{"formula": "Ga2TeSe", "sg": "P-6m2", "case": "+2.4% uniaxial strain along [11-20]", "xc": "HSE06+D3", "lowest optical phonon at the zone centre (negative if imaginary) [cm⁻¹]": 16.29}
{"formula": "monoclinic magnesium metasilicate", "sg": "C2/m, no. 12", "case": "biaxial ε∥ = +0.8%, (001) plane", "observed": "unstrained MgSiO3 (enstatite, Pbca): band gap 8.8 eV (300 K, normal-incidence specular reflectance)", "xc": "LAK", "calculated band gap [eV]": 5.62}